First-principles data

compound & case & method & μ [D] \\
\hline
gaseous Mg(OMe)2 & name: dimethoxomagnesium & ωB97M-V without VV10//ωB97X-D3(BJ) & 0.00 \\